Relaxed structures from a DFT study of these cases:
- a Si vacancy with added H near the interface of HfSiO4 on Si(001)
- a Si vacancy near the interface of HfSiO4 on Si(001)

They can include metastable forms and reference structures, such as a clean host or a free molecule. Learned potentials proposed many of the starting structures, and made any amorphous part.

A periodic cell (H5Hf19O88Si122, charge -1), relaxed in r2SCAN:
234
Lattice="10.8885 0 0 0 10.8885 0 -1.2979 0.0441 32.6726" pbc="T T T"
O 9.236 1.376 0.139
O 1.192 3.893 0.065
O 3.578 6.767 0.073
Si 4.817 5.73 0.443
Si 0.247 5.186 0.456
Si 5.621 10.199 0.453
Si 8.102 2.454 0.636
Si 7.421 8.596 0.628
Si 10.346 0.297 0.685
Si 2.545 7.885 0.73
Si 2.265 2.838 0.75
Si 9.322 4.133 1.739
Si 6.474 1.191 1.769
Si 6.443 6.819 1.802
Si 3.834 4.098 1.903
Si 3.84 9.476 1.869
Si 9.183 9.517 1.879
Si 1.031 1.361 2.048
Si 1.096 6.683 2.064
Si 7.873 5.429 3.099
Si 5.174 2.629 3.156
Si 10.542 8.118 3.229
Si 2.45 10.829 3.239
Si 10.566 2.787 3.299
Si 5.117 8.085 3.295
Si 7.845 10.856 3.282
Si 2.491 5.371 3.386
Si 6.544 4.024 4.51
Si 3.79 1.327 4.587
Si 9.209 1.362 4.613
Si 9.175 6.76 4.574
Si 1.063 9.466 4.582
Si 6.49 9.47 4.629
Si 1.068 4.041 4.694
Si 3.812 6.753 4.708
Si 10.59 10.855 5.939
Si 2.423 2.644 6
Si 7.853 2.701 5.964
Si 5.192 5.345 5.97
Si 10.558 5.427 5.966
Si 2.415 8.132 5.986
Si 7.846 8.103 5.982
Si 5.125 10.842 5.965
Si 6.496 1.313 7.309
Si 3.804 3.996 7.346
Si 9.215 4.05 7.336
Si 1.052 6.768 7.315
Si 9.23 9.483 7.311
Si 1.053 1.289 7.36
Si 6.5 6.735 7.357
Si 3.764 9.496 7.356
Si 5.134 2.601 8.716
Si -0.315 2.678 8.694
Si 2.421 5.399 8.655
Si 7.857 5.383 8.719
Si -0.278 8.134 8.669
Si 5.122 8.114 8.705
Si 2.402 10.825 8.748
Si 7.845 10.835 8.669
Si 9.185 1.309 10.039
Si 1.081 4.041 10.03
Si 6.472 3.991 10.049
Si 9.264 6.77 10.006
Si 3.791 1.245 10.134
Si 3.736 6.764 10.06
Si 1.045 9.452 10.108
Si 6.495 9.48 10.071
Si 7.803 2.622 11.43
Si 2.469 2.72 11.406
Si -0.279 5.423 11.371
Si 5.085 5.355 11.364
Si 7.932 8.136 11.353
Si -0.354 10.839 11.402
Si 2.377 8.068 11.503
Si 5.112 10.719 11.559
Si 9.247 4.017 12.65
Si 6.616 6.64 12.561
Si 1.072 1.324 12.653
Si 3.715 4.141 12.849
Si 9.171 9.519 12.825
Si 6.415 1.305 12.868
Si 1.035 6.687 12.863
Si 3.744 9.307 13.001
H 5.868 7.549 13.474
Si -0.261 2.698 13.962
Si 7.885 5.34 14.002
Si -0.343 8.144 14.149
Si 2.381 10.896 14.06
Si 5.084 2.771 14.2
Si 7.737 10.814 14.245
Si 2.537 5.591 14.319
Si 4.518 8.152 15.064
Si 9.163 1.481 15.292
Si 1.025 4.096 15.344
Si 9.011 6.86 15.396
Si 3.609 1.439 15.495
Si 6.455 4.209 15.519
Si 1.018 9.6 15.451
Si 6.406 9.579 15.831
Si 5.448 6.266 16.234
Si -0.553 5.334 16.515
Si -0.26 0.268 16.618
Si 2.837 8.773 16.731
Si 1.926 2.513 16.846
Si 8.23 3.069 16.786
Si 4.894 0.111 16.907
Si 7.287 7.618 16.903
O 9.304 4.25 17.206
O 0.823 1.331 17.325
H 4.478 6.064 17.352
O 0.261 6.21 17.62
O 3.76 9.939 17.677
H 9.875 10.446 17.68
O 8.127 2.159 18.113
O 2.282 8.097 18.131
O 5.326 1.084 18.16
O 2.325 3.021 18.34
O 7.63 7.486 18.51
Hf 0.671 7.256 19.168
O 3.174 0.786 19.742
Si 4.793 1.144 19.673
O 9.962 8.613 19.72
O -0.305 0.551 19.818
Hf 3.279 9.516 19.811
Hf 8.848 1.822 19.929
Hf 1.537 2.197 19.989
O 9.868 5.96 20.011
O -0.118 3.33 20.148
O 4.204 7.833 20.13
O 1.325 9.351 20.1
O 4.375 5.147 20.245
O 7.552 0.454 20.291
O 5.136 2.559 20.341
O 1.97 6.345 20.267
Hf 8.306 7.335 20.347
Si -0.183 9.919 20.416
O 5.239 10.624 20.443
O 8.336 3.726 20.468
Si 9.735 4.473 20.724
Si 3.53 6.462 20.71
Si 4.25 3.744 21.04
O 2.705 3.305 21.093
O 7.636 9.045 21.25
Si 6.658 10.419 21.408
O 7.094 6.279 21.667
O 1.394 1.051 21.907
O 3.163 9.83 22.024
O -0.505 9.932 21.999
O 9.345 1.702 22.101
O 9.973 4.796 22.305
O 3.586 6.633 22.301
O 9.317 7.432 22.376
O 4.888 4.001 22.542
O 6.932 0.604 22.642
O 5.75 9.292 22.565
Si 2.681 0.365 22.696
O 3.854 1.42 22.914
Si 8.031 1.707 23.114
Si 9.677 6.097 23.235
Hf 7.35 8.057 23.164
Hf -0.164 0.428 23.275
Hf 6.58 5.104 23.326
Hf 4.129 8.255 23.277
O 7.319 3.137 23.368
O 5.736 7.013 23.864
O 2.09 8.029 24.018
O 1.873 0.057 24.088
O 8.27 5.947 24.074
Hf 4.62 2.729 24.194
O 0.06 6.218 24.204
O 8.918 1.025 24.341
O 7.843 9.177 24.654
Si 1.363 6.854 24.888
O -0.214 10.047 24.925
O 5.698 1.324 25.01
O 5.661 4.427 25.19
O 2.458 5.698 25.231
O 3.993 9.236 25.151
O 3.052 3.15 25.325
Hf 1.765 9.47 25.696
Hf 8.887 10.347 25.774
Si 2.55 4.412 26.21
O 0.988 7.721 26.204
Si 5.93 1.11 26.571
Si 4.549 9.276 26.678
O 7.469 0.702 26.912
O 1.091 4.277 26.936
O -1.032 1.19 26.953
O 5.663 8.159 27.054
O 5.095 10.733 27.076
Hf 5.732 4.431 27.216
O 1.23 10.644 27.208
O 5.63 2.501 27.303
O 9.005 9.194 27.391
O 3.604 4.623 27.458
O 3.186 9.114 27.521
O 7.65 4.704 27.75
Si 0.229 0.778 27.82
O 1.153 2.013 28.404
Si 5.821 7.652 28.612
Hf 8.429 1.09 28.674
O 5.214 6.143 28.655
Hf 0.622 4.088 28.782
O 9.592 3.194 28.902
Si 8.5 8.89 28.886
Si 8.665 4.583 29.002
O 7.409 7.678 28.973
O 3.562 0.84 29.073
O -0.907 5.598 29.065
O -0.566 0.289 29.18
O 7.862 10.259 29.462
Si 2.331 1.688 29.586
O 5.268 3.802 29.557
O 1.635 5.708 29.645
O 4.935 8.571 29.583
Hf 3.701 5.038 29.703
Hf 3.364 9.766 29.659
O 7.189 2.063 29.778
O -1.066 8.494 29.809
O 2.428 3.301 29.902
O 1.633 8.76 29.925
O 7.741 4.533 30.345
Si 6.563 3.381 30.437
Hf 0.187 6.997 30.407
O 1.591 0.657 30.607
Hf 0.212 10.083 30.738
O 3.984 5.363 31.596
O 3.845 10.225 31.571
O -0.937 6.067 31.726
H 6.541 8.233 31.93
O 6.121 3.154 31.966
O -1.041 10.758 32.038
O 0.412 8.401 32.06
H 1.667 2.176 32.331

A periodic cell (H5Hf19O88Si122, net moment 1 μB), relaxed in r2SCAN:
234
Lattice="10.8885 0 0 0 10.8885 0 -1.2979 0.0441 32.6726" pbc="T T T"
O 9.23 1.373 0.137
O 1.187 3.89 0.061
O 3.576 6.765 0.075
Si 0.245 5.186 0.449
Si 4.816 5.728 0.442
Si 5.62 10.197 0.455
Si 8.097 2.453 0.63
Si 7.419 8.592 0.622
Si 10.342 0.295 0.679
Si 2.26 2.834 0.743
Si 2.544 7.884 0.728
Si 9.32 4.131 1.732
Si 6.472 1.188 1.766
Si 6.44 6.817 1.798
Si 3.83 4.094 1.895
Si 3.838 9.473 1.867
Si 9.18 9.512 1.871
Si 1.026 1.358 2.042
Si 1.094 6.679 2.059
Si 5.168 2.624 3.149
Si 7.869 5.425 3.091
Si 10.537 8.113 3.22
Si 2.445 10.826 3.231
Si 10.561 2.784 3.29
Si 5.114 8.081 3.29
Si 7.842 10.85 3.274
Si 2.487 5.364 3.379
Si 6.54 4.019 4.499
Si 3.785 1.322 4.578
Si 9.205 1.357 4.602
Si 9.17 6.755 4.564
Si 1.057 9.461 4.571
Si 6.487 9.466 4.621
Si 1.063 4.037 4.684
Si 3.809 6.747 4.699
Si 10.584 10.849 5.928
Si 2.417 2.638 5.989
Si 7.847 2.693 5.951
Si 5.189 5.338 5.959
Si 10.552 5.421 5.953
Si 2.408 8.125 5.971
Si 7.842 8.098 5.972
Si 5.119 10.837 5.954
Si 1.047 1.282 7.345
Si 6.49 1.306 7.296
Si 3.799 3.991 7.331
Si 9.211 4.042 7.32
Si 6.496 6.728 7.346
Si 1.044 6.764 7.301
Si 3.758 9.486 7.339
Si 9.224 9.477 7.3
Si 2.413 5.393 8.636
Si 5.128 2.596 8.698
Si -0.325 2.666 8.679
Si 7.854 5.373 8.702
Si -0.284 8.127 8.656
Si 5.118 8.108 8.691
Si 2.393 10.813 8.726
Si 7.837 10.827 8.656
Si 9.177 1.299 10.028
Si 1.074 4.034 10.007
Si 6.472 3.98 10.029
Si 3.725 6.758 10.04
Si 9.255 6.765 9.989
Si 3.79 1.224 10.105
Si 1.036 9.45 10.094
Si 6.49 9.471 10.059
Si -0.3 5.397 11.348
Si 5.095 5.362 11.33
Si 7.924 8.126 11.342
Si 7.794 2.611 11.418
Si 2.444 2.681 11.363
Si -0.368 10.827 11.394
Si 2.387 8.081 11.484
Si 5.107 10.713 11.541
Si 1.056 1.314 12.645
Si 9.225 4.011 12.645
Si 6.604 6.64 12.555
Si 3.774 4.053 12.769
Si 0.985 6.738 12.812
Si 9.16 9.506 12.819
Si 6.412 1.287 12.856
Si 3.739 9.322 12.992
H 5.849 7.55 13.457
Si -0.305 2.666 13.945
Si 7.859 5.327 13.995
Si 2.355 5.347 14.096
Si 2.363 10.893 14.053
Si 5.09 2.736 14.208
Si -0.373 8.14 14.17
Si 7.723 10.796 14.237
Si 4.53 8.218 15.076
Si 9.13 1.461 15.301
Si 0.946 4.033 15.395
Si 8.967 6.845 15.397
Si 1.007 9.595 15.441
Si 3.592 1.426 15.494
Si 6.437 4.197 15.52
Si 6.388 9.579 15.86
Si 5.397 6.242 16.228
Si -0.602 5.336 16.539
Si -0.287 0.241 16.611
Si 8.201 3.05 16.804
Si 2.824 8.801 16.75
Si 4.864 0.115 16.934
Si 1.915 2.469 16.865
Si 7.241 7.597 16.922
O 9.267 4.238 17.215
O 0.808 1.293 17.296
H 4.411 6.024 17.328
O 0.233 6.198 17.623
O 3.728 9.954 17.706
H 9.852 10.411 17.671
O 8.114 2.132 18.118
O 2.249 8.047 18.077
O 5.322 1.089 18.169
O 2.301 2.995 18.346
O 7.612 7.469 18.512
Hf 0.678 7.254 19.169
Si 4.808 1.166 19.692
O 9.972 8.613 19.719
O -0.296 0.551 19.816
O 3.19 0.815 19.767
Hf 8.859 1.815 19.944
Hf 3.301 9.553 19.893
Hf 1.552 2.219 20.048
O 9.868 5.961 20.015
O 4.205 7.844 20.085
O 1.339 9.353 20.081
O -0.107 3.34 20.163
O 4.398 5.163 20.24
O 7.557 0.453 20.298
O 5.159 2.583 20.345
O 1.983 6.345 20.259
Hf 8.309 7.333 20.363
Si -0.171 9.919 20.414
O 8.343 3.721 20.461
O 5.248 10.642 20.46
Si 9.735 4.476 20.732
Si 3.546 6.477 20.695
O 2.732 3.338 21.11
Si 4.28 3.769 21.052
O 7.648 9.049 21.259
Si 6.671 10.422 21.426
O 7.108 6.282 21.672
O 1.409 1.065 21.923
O 3.171 9.847 22.038
O -0.476 9.931 21.999
O 9.357 1.697 22.099
O 9.967 4.8 22.313
O 3.609 6.665 22.281
O 9.331 7.438 22.369
O 4.912 4.018 22.554
O 5.758 9.296 22.57
Si 2.694 0.384 22.721
O 6.945 0.613 22.653
O 3.87 1.436 22.916
Si 8.051 1.711 23.122
Si 9.693 6.108 23.238
Hf 7.369 8.06 23.177
Hf -0.152 0.421 23.291
Hf 4.156 8.251 23.311
O 7.353 3.149 23.374
Hf 6.604 5.1 23.352
O 5.751 7.018 23.88
O 2.116 8.034 24.029
O 1.884 0.069 24.105
O 8.286 5.977 24.082
Hf 4.624 2.743 24.213
O 0.082 6.228 24.193
O 8.94 1.03 24.345
O 7.853 9.196 24.652
Si 1.381 6.858 24.892
O -0.203 10.043 24.931
O 5.702 1.333 25.014
O 5.674 4.433 25.193
O 2.472 5.698 25.23
O 4.009 9.254 25.163
O 3.053 3.151 25.335
Hf 1.782 9.47 25.717
Hf 8.899 10.352 25.789
Si 2.553 4.417 26.218
O 1 7.721 26.209
Si 5.939 1.119 26.576
Si 4.563 9.288 26.691
O 7.479 0.711 26.911
O 1.093 4.287 26.938
O -1.024 1.192 26.954
O 5.674 8.169 27.062
O 5.105 10.745 27.088
Hf 5.739 4.441 27.233
O 1.229 10.639 27.223
O 5.638 2.512 27.303
O 9.007 9.19 27.393
O 3.608 4.629 27.463
O 3.193 9.122 27.522
Si 0.234 0.783 27.827
O 7.655 4.714 27.758
O 1.161 2.019 28.402
Si 5.826 7.66 28.621
Hf 8.432 1.1 28.679
O 5.215 6.153 28.659
Hf 0.625 4.093 28.785
O 9.595 3.199 28.905
Si 8.502 8.894 28.891
Si 8.67 4.59 29.009
O 7.412 7.682 28.985
O 3.571 0.846 29.074
O -0.902 5.604 29.07
O -0.565 0.301 29.187
O 7.865 10.266 29.46
Si 2.339 1.694 29.585
O 5.274 3.812 29.551
O 1.64 5.713 29.647
O 4.936 8.581 29.587
Hf 3.7 5.045 29.705
Hf 3.365 9.775 29.664
O 7.188 2.068 29.78
O -1.061 8.501 29.811
O 2.432 3.307 29.904
O 1.635 8.763 29.928
Si 6.564 3.387 30.438
O 7.746 4.536 30.353
Hf 0.191 7.003 30.405
O 1.599 0.657 30.602
Hf 0.217 10.087 30.737
O 3.988 5.362 31.599
O 3.843 10.229 31.576
O -0.936 6.072 31.725
H 6.537 8.229 31.925
O 6.115 3.157 31.965
O -1.04 10.759 32.037
O 0.413 8.405 32.062
H 1.662 2.171 32.325

A periodic cell (H5Hf19O88Si122, charge -2, net moment 1 μB), relaxed in r2SCAN:
234
Lattice="10.8885 0 0 0 10.8885 0 -1.2979 0.0441 32.6726" pbc="T T T"
O 9.235 1.38 0.144
O 1.19 3.895 0.076
O 3.566 6.766 0.065
Si 0.245 5.186 0.481
Si 4.807 5.733 0.461
Si 5.62 10.2 0.477
Si 10.342 0.302 0.702
Si 8.1 2.454 0.652
Si 7.417 8.598 0.651
Si 2.26 2.841 0.773
Si 2.543 7.884 0.75
Si 6.472 1.194 1.787
Si 9.318 4.135 1.757
Si 6.434 6.82 1.819
Si 3.829 4.103 1.922
Si 3.838 9.474 1.886
Si 9.181 9.523 1.897
Si 1.026 1.363 2.068
Si 1.094 6.684 2.085
Si 7.87 5.433 3.111
Si 5.172 2.631 3.169
Si 10.537 8.123 3.24
Si 10.562 2.791 3.314
Si 5.112 8.083 3.312
Si 2.448 10.831 3.25
Si 7.843 10.861 3.298
Si 2.491 5.374 3.404
Si 6.543 4.027 4.521
Si 3.789 1.328 4.599
Si 9.207 1.368 4.63
Si 9.171 6.765 4.586
Si 1.058 9.47 4.594
Si 6.487 9.472 4.643
Si 1.066 4.044 4.71
Si 3.81 6.755 4.731
Si 10.588 10.86 5.94
Si 2.423 2.643 6.003
Si 7.851 2.705 5.969
Si 5.191 5.346 5.975
Si 10.553 5.434 5.966
Si 2.411 8.137 5.989
Si 7.847 8.105 5.986
Si 5.121 10.847 5.966
Si 6.491 1.317 7.31
Si 3.802 3.998 7.349
Si 9.214 4.056 7.337
Si 1.046 6.774 7.316
Si 9.229 9.488 7.313
Si 1.052 1.291 7.362
Si 6.5 6.738 7.36
Si 3.761 9.501 7.357
Si 2.419 5.404 8.642
Si 5.132 2.603 8.71
Si -0.316 2.682 8.682
Si 7.858 5.388 8.712
Si -0.282 8.139 8.66
Si 5.118 8.117 8.694
Si 2.402 10.829 8.742
Si 7.843 10.842 8.66
Si 9.187 1.313 10.029
Si 1.081 4.045 10.019
Si 6.474 3.993 10.041
Si 3.735 6.766 10.05
Si 9.264 6.775 9.999
Si 3.793 1.247 10.13
Si 1.045 9.453 10.1
Si 6.492 9.484 10.06
Si 5.085 5.359 11.348
Si 7.931 8.141 11.34
Si 7.805 2.625 11.417
Si 2.469 2.726 11.393
Si -0.28 5.426 11.358
Si -0.353 10.844 11.386
Si 2.38 8.07 11.49
Si 5.115 10.722 11.547
Si 6.608 6.652 12.549
Si 1.067 1.334 12.639
Si 9.242 4.026 12.639
Si 3.717 4.146 12.837
Si 9.172 9.525 12.812
Si 6.417 1.309 12.857
Si 1.034 6.691 12.851
Si 3.741 9.314 12.989
H 5.85 7.566 13.45
Si -0.263 2.707 13.947
Si 7.879 5.35 13.988
Si 2.378 10.903 14.045
Si -0.344 8.149 14.134
Si 5.087 2.775 14.186
Si 7.742 10.819 14.235
Si 2.538 5.597 14.306
Si 4.517 8.147 15.045
Si 9.174 1.482 15.284
Si 1.03 4.096 15.333
Si 9.017 6.861 15.385
Si 1.023 9.602 15.441
Si 3.612 1.44 15.483
Si 6.462 4.205 15.51
Si 6.411 9.576 15.817
Si 5.458 6.264 16.216
Si -0.55 5.331 16.5
Si -0.249 0.271 16.61
Si 2.844 8.77 16.711
Si 1.933 2.514 16.834
Si 8.236 3.068 16.773
Si 4.901 0.11 16.889
Si 7.292 7.615 16.889
O 9.309 4.249 17.201
O 0.828 1.336 17.335
H 4.491 6.069 17.34
O 0.262 6.206 17.616
O 3.767 9.937 17.668
H 9.884 10.45 17.672
O 8.133 2.165 18.111
O 2.289 8.106 18.129
O 5.328 1.079 18.152
O 2.334 3.023 18.333
O 7.632 7.487 18.505
Hf 0.675 7.257 19.154
O 3.175 0.777 19.734
Si 4.794 1.138 19.662
O 9.965 8.611 19.716
O -0.302 0.549 19.819
Hf 3.279 9.507 19.78
Hf 8.85 1.823 19.919
Hf 1.536 2.186 19.964
O 9.868 5.958 20.008
O -0.117 3.326 20.141
O 4.206 7.829 20.131
O 1.328 9.35 20.099
O 4.37 5.141 20.248
O 7.557 0.453 20.288
O 5.133 2.551 20.339
O 1.969 6.344 20.26
Hf 8.307 7.333 20.334
Si -0.18 9.916 20.413
O 5.242 10.619 20.435
O 8.339 3.724 20.471
Si 9.74 4.471 20.718
Si 3.528 6.458 20.708
Si 4.243 3.734 21.037
O 2.701 3.291 21.084
O 7.637 9.041 21.244
Si 6.66 10.417 21.4
O 7.094 6.277 21.664
O 1.393 1.044 21.904
O 3.167 9.826 22.023
O -0.506 9.927 21.996
O 9.348 1.7 22.102
O 9.983 4.796 22.3
O 3.582 6.631 22.3
O 9.316 7.428 22.375
O 4.883 3.994 22.54
O 6.933 0.6 22.638
O 5.753 9.291 22.562
Si 2.681 0.36 22.692
O 3.851 1.417 22.92
Si 8.033 1.703 23.111
Si 9.678 6.093 23.231
Hf 7.35 8.055 23.157
Hf -0.163 0.423 23.271
Hf 6.577 5.103 23.321
Hf 4.125 8.258 23.269
O 7.317 3.133 23.365
O 5.737 7.01 23.858
O 2.09 8.025 24.019
O 1.873 0.05 24.086
O 8.271 5.935 24.069
Hf 4.62 2.727 24.197
O 0.056 6.217 24.206
O 8.916 1.021 24.342
O 7.848 9.17 24.652
Si 1.361 6.852 24.89
O -0.215 10.044 24.924
O 5.703 1.322 25.011
O 3.997 9.23 25.15
O 5.662 4.425 25.192
O 2.452 5.693 25.234
O 3.051 3.148 25.327
Hf 1.77 9.468 25.699
Hf 8.889 10.342 25.776
Si 2.55 4.409 26.217
O 0.985 7.721 26.203
Si 5.931 1.106 26.573
Si 4.546 9.272 26.681
O 7.47 0.697 26.917
O 1.093 4.272 26.946
O -1.032 1.186 26.959
O 5.661 8.155 27.055
O 5.093 10.73 27.073
Hf 5.731 4.428 27.225
O 1.232 10.653 27.198
O 5.627 2.497 27.303
O 9.01 9.189 27.393
O 3.607 4.623 27.459
O 3.18 9.113 27.517
Si 0.23 0.775 27.827
O 7.651 4.698 27.755
O 1.152 2.011 28.415
Si 5.822 7.65 28.615
Hf 8.431 1.085 28.681
O 5.215 6.142 28.66
Hf 0.622 4.088 28.794
O 9.592 3.187 28.907
Si 8.507 8.883 28.891
Si 8.666 4.577 29.009
O 7.412 7.674 28.97
O 3.56 0.839 29.08
O -0.906 5.59 29.075
O -0.563 0.279 29.184
O 7.865 10.252 29.462
Si 2.329 1.686 29.598
O 5.269 3.8 29.56
O 4.938 8.573 29.581
Hf 3.701 5.037 29.722
O 1.636 5.706 29.654
Hf 3.369 9.769 29.686
O 7.185 2.059 29.775
O -1.062 8.487 29.817
O 2.43 3.3 29.909
O 1.639 8.764 29.94
O 7.74 4.525 30.35
Si 6.562 3.375 30.446
Hf 0.192 6.996 30.438
O 1.591 0.656 30.618
Hf 0.21 10.083 30.76
O 3.979 5.362 31.608
O 3.849 10.224 31.584
O -0.937 6.064 31.739
H 6.532 8.24 31.949
O 6.12 3.147 31.971
O -1.048 10.766 32.044
O 0.407 8.405 32.074
H 1.663 2.185 32.348

A periodic cell (H5Hf19O88Si122, charge -4, net moment 1 μB), relaxed in r2SCAN:
234
Lattice="10.8885 0 0 0 10.8885 0 -1.2979 0.0441 32.6726" pbc="T T T"
O 3.564 6.834 0.022
O 9.244 1.461 0.13
O 1.203 3.965 0.059
Si 0.246 5.246 0.482
Si 4.804 5.804 0.451
Si 5.63 10.27 0.458
Si 7.429 8.676 0.639
Si 10.346 0.381 0.699
Si 8.104 2.523 0.655
Si 2.548 7.942 0.745
Si 2.273 2.917 0.767
Si 9.322 4.212 1.744
Si 6.475 1.266 1.772
Si 6.436 6.898 1.797
Si 3.837 4.185 1.917
Si 3.843 9.552 1.852
Si 9.188 9.604 1.887
Si 1.035 1.441 2.055
Si 1.1 6.749 2.078
Si 5.188 2.714 3.146
Si 7.884 5.524 3.083
Si 2.469 0.026 3.219
Si 10.549 8.208 3.216
Si 7.855 0.062 3.275
Si 10.575 2.879 3.289
Si 5.117 8.175 3.276
Si 2.509 5.461 3.391
Si 6.56 4.12 4.493
Si 3.804 1.415 4.572
Si 9.218 1.462 4.604
Si 9.184 6.855 4.563
Si 1.076 9.56 4.562
Si 6.496 9.566 4.608
Si 1.077 4.136 4.685
Si 3.819 6.862 4.705
Si 5.145 0.061 5.937
Si 10.609 0.07 5.898
Si 7.874 2.806 5.941
Si 5.216 5.465 5.927
Si 10.569 5.531 5.941
Si 7.86 8.207 5.946
Si 2.444 2.74 5.965
Si 2.421 8.236 5.97
Si 1.071 1.393 7.321
Si 6.513 1.427 7.284
Si 3.82 4.129 7.283
Si 9.236 4.156 7.317
Si 6.527 6.843 7.328
Si 1.048 6.877 7.303
Si 3.791 9.6 7.322
Si 9.246 9.591 7.263
Si 7.879 0.054 8.622
Si 5.171 2.787 8.648
Si 2.442 5.509 8.618
Si -0.292 8.247 8.646
Si 2.435 0.057 8.692
Si -0.293 2.777 8.665
Si 7.892 5.505 8.695
Si 5.15 8.219 8.67
Si 3.825 1.44 10.015
Si 9.209 1.41 10.014
Si 6.51 4.141 10.04
Si 1.099 4.155 10.004
Si 3.764 6.861 10.029
Si 9.251 6.898 10.028
Si 1.067 9.571 10.037
Si 6.54 9.586 10.024
Si -0.328 0.027 11.358
Si 5.18 0.082 11.371
Si 7.824 2.736 11.401
Si 2.487 2.822 11.368
Si -0.257 5.534 11.359
Si 5.152 5.527 11.384
Si 2.43 8.231 11.424
Si 7.9 8.233 11.414
Si 1.098 1.406 12.608
Si 9.243 4.144 12.643
Si 3.887 9.56 12.73
Si 6.527 1.352 12.844
Si 3.83 4.175 12.8
Si 1.062 6.863 12.815
Si 6.45 6.925 12.758
Si 9.171 9.668 12.811
Si -0.246 2.77 13.927
Si 2.466 0.077 13.969
Si 7.818 5.444 13.991
Si -0.354 8.249 14.144
Si 5.121 2.742 14.185
Si 2.499 5.561 14.193
Si 5.418 8.523 14.205
Si 7.627 10.72 14.303
Si 9.236 1.396 15.168
Si 1.064 4.093 15.357
Si 9.027 6.873 15.403
Si 3.976 7.031 15.38
Si 1.166 9.619 15.387
Si 3.683 1.369 15.514
Si 6.577 4.07 15.511
Si -0.15 0.265 16.546
Si -0.543 5.312 16.493
Si 5.552 5.85 16.645
Si 8.354 2.938 16.696
Si 2.82 8.578 16.749
Si 2.011 2.486 16.819
Si 5.19 10.818 16.779
H 6.891 8.821 16.939
Si 7.305 7.393 17.01
O 9.347 4.187 17.161
O 0.863 1.349 17.375
O 3.831 9.692 17.606
H 9.982 10.404 17.585
O 0.23 6.151 17.67
H 5.042 5.431 17.977
O 5.269 1 18.125
O 8.226 2.083 18.079
O 2.126 8.122 18.204
O 2.38 3.006 18.336
O 7.71 7.139 18.606
Hf 0.614 7.158 19.235
Si 4.76 1.04 19.618
O 3.131 0.66 19.699
Hf 3.23 9.403 19.656
O -0.309 0.459 19.823
O 9.933 8.537 19.769
Hf 8.845 1.744 19.897
Hf 1.523 2.087 19.881
O 9.899 5.864 20.116
O 4.154 7.741 20.115
O -0.126 3.227 20.178
O 1.313 9.257 20.228
O 7.561 0.365 20.284
O 4.344 5.054 20.302
O 1.948 6.233 20.292
O 5.086 2.439 20.355
Hf 8.318 7.225 20.414
O 5.22 10.538 20.428
O 8.333 3.641 20.494
Si -0.193 9.84 20.451
Si 3.501 6.38 20.73
Si 9.739 4.361 20.781
Si 4.2 3.625 21.046
O 2.662 3.174 21.071
O 7.595 8.953 21.261
Si 6.635 10.347 21.378
O 7.066 6.198 21.736
O 1.353 0.964 21.911
O -0.579 9.872 22.028
O 9.318 1.644 22.12
O 3.159 9.764 22.088
O 3.563 6.584 22.322
O 9.947 4.686 22.375
O 9.282 7.338 22.471
O 6.898 0.532 22.625
O 4.834 3.909 22.559
O 5.725 9.226 22.586
Si 2.639 0.293 22.706
O 3.797 1.363 22.96
Si 7.986 1.641 23.105
Hf 7.294 8 23.191
Hf -0.202 0.383 23.267
Si 9.634 5.986 23.306
Hf 4.07 8.229 23.269
O 7.254 3.058 23.378
Hf 6.528 5.042 23.351
O 5.702 6.956 23.899
O 2.027 7.984 24.037
O 8.234 5.802 24.142
O 1.826 10.899 24.11
Hf 4.581 2.664 24.208
O 0.025 6.124 24.271
O 8.859 0.968 24.351
O 7.803 9.109 24.697
Si 1.322 6.809 24.921
O -0.257 10.002 24.944
O 5.675 1.268 25.033
O 5.615 4.372 25.224
O 3.946 9.199 25.164
O 3.017 3.114 25.349
O 2.447 5.676 25.253
Hf 1.719 9.437 25.702
Hf 8.847 10.308 25.777
Si 2.535 4.387 26.226
O 0.95 7.683 26.234
Si 5.904 1.07 26.594
Si 4.505 9.244 26.688
O 7.443 0.664 26.94
O -1.059 1.188 26.958
O 1.074 4.272 26.954
O 5.633 8.138 27.06
O 5.062 10.697 27.098
Hf 5.708 4.395 27.238
O 1.216 10.659 27.192
O 5.611 2.462 27.326
O 8.994 9.18 27.413
O 3.589 4.602 27.472
O 3.147 9.088 27.536
O 7.635 4.692 27.749
Si 0.211 0.781 27.817
O 1.128 2.018 28.413
Si 5.803 7.644 28.621
Hf 8.417 1.086 28.685
O 5.199 6.136 28.666
Hf 0.606 4.1 28.802
O 9.578 3.196 28.909
Si 8.49 8.886 28.908
Si 8.655 4.588 29.001
O 7.392 7.677 28.982
O 3.529 0.849 29.065
O -0.918 5.601 29.068
O -0.577 0.284 29.178
O 7.85 10.257 29.479
Si 2.306 1.696 29.595
O 5.255 3.799 29.557
O 4.921 8.567 29.588
Hf 3.686 5.045 29.726
O 1.627 5.718 29.653
Hf 3.36 9.779 29.683
O 7.181 2.073 29.784
O -1.076 8.5 29.83
O 2.411 3.308 29.908
O 1.63 8.785 29.949
O 7.727 4.547 30.339
Si 6.554 3.393 30.445
Hf 0.197 7.027 30.447
O 1.572 0.681 30.628
Hf 0.192 10.109 30.771
O 3.971 5.401 31.599
O 3.865 10.275 31.559
O -0.954 6.113 31.73
H 6.546 8.325 31.934
O 6.108 3.196 31.969
O -1.06 10.832 32.031
O 0.383 8.449 32.076
H 1.683 2.267 32.342
